First-principles data

OH-terminated amorphous Al₂O₃ (7.2 OH nm⁻²), reaction PCl3 → PCl2(HO)* + Cl* (in which its P-Cl bond parts, with what it took from the surface in brackets), in-plane cell area 1.11 nm², pressure of the gas 10 Pa; transition-state theory on optB88-vdW//r2SCAN+rVV10 (remark: r2SCAN+rVV10 missed its lab check on sticking probabilities; a product has no bond to the surface, and might desorb; includes a surface proton's move; no saddle was found; one patch of a glass that a learned potential made; the product can fall back, so it assumes a further step that takes 1 s; the slab has a lower form); log10 of the site-normalised net rate (s⁻¹) at 150 °C, parallel reactions not considered: 3.1; log10 of the site-normalised net rate (s⁻¹) at 250 °C, parallel reactions not considered: 0.1; log10 of the site-normalised net rate (s⁻¹) at 350 °C, parallel reactions not considered: -2.0; log10 of the site-normalised net rate (s⁻¹) at 450 °C, parallel reactions not considered: -3.4
OH-terminated amorphous SiO₂ (4.1 OH nm⁻²), reaction O-H* + Ru(tmm)(CO)3 → O-Ru(CO)3(tmm·H)* (Ru(tmm)(CO)3 = tricarbonyl(trimethylenemethane)ruthenium) at a full inhibitor layer of butyl(dimethylamino)dimethylsilane (bound by SiMe2(nBu)(NMe2) + H* → SiC6H15* + C2H7N; 2.1 per nm²), in-plane cell area 1.45 nm², pressure of the gas 10 Pa; transition-state theory on ωB97M-V//r2SCAN+rVV10 (remark: not checked against measurements; from a constrained structure, not a true saddle; one patch of a glass that a learned potential made; the product can fall back, so it assumes a further step that takes 1 s; the slab has a lower form; with estimated vibrations); log10 of the site-normalised net rate (s⁻¹) at 150 °C, parallel reactions not considered: -15.5; log10 of the site-normalised net rate (s⁻¹) at 250 °C, parallel reactions not considered: -14.7; log10 of the site-normalised net rate (s⁻¹) at 350 °C, parallel reactions not considered: -14.7